DFT results

1. MgSnO₂ [Cm, no. 8], N replacing O (site 5 of 6), 1 in 16: r2SCAN+D3(BJ) unit-cell edge length a 11.75 Å, cell length b 7.938 Å, unit cell dimension c 5.777 Å, average bond length at the dopant site (4 nearest neighbors) 2.155 Å, change in average atomic volume -0.872 %
2. CoAgCu₂ [P6̄m2, no. 187], (112̄0)-oriented surface, 6.5 Å film: r2SCAN DOS within ~0.2 eV of E_F 0.437 states/eV per atom, DOS spin polarization near E_F -26.28 %, maximum atom-resolved spin moment 2.023 Bohr magnetons
3. Pd₄SeS₇ [R3, no. 146]: SevenNet-0 (machine-learned potential) G_VRH 6.97 GPa, VRH Young's modulus 20.39 GPa, maximum zone-centre vibrational frequency of the computational cell 302.0 cm⁻¹, Hill-averaged Poisson ratio 0.463, longitudinal wave velocity of the polycrystalline aggregate 4.223 km s⁻¹, shear sound speed (polycrystalline) 1.103 km s⁻¹
4. GaAl [R3̄m, no. 166], Sn replacing Ga, 12.5% Sn: vdW-DF-cx (remark: doubtful: the k-mesh, or the interpolation on it, may be too coarse) DOS within ~0.4 eV of E_F 0.408 states/eV per atom
5. Ni [Fm-3m], (001) surface, 8.7 Å film: PBEsol vacuum work function 5.05 eV [observed: work function = 5.22 eV ((001) face)]
6. Sc₅In₂N₇ [C2/m, no. 12], neutral In vacancy defect, 28-atom cell: TPSS (remark: doubtful) net spin magnetization integrated over the cell 0.275 Bohr magnetons, maximum atom-resolved spin moment 0.097 Bohr magnetons
7. TiNbAlC [P3̄m1, no. 164], Mo replacing Ti, 1 in 8: PET-OMat-S (machine-learned potential) ΔE_sub 0.65 eV
8. KNiP3O9 [R3], neutral O vacancy (site 3 of 3), 28-atom cell: PBE+U net spin magnetization integrated over the cell 4 Bohr magnetons, maximum atom-resolved spin moment 1.764 Bohr magnetons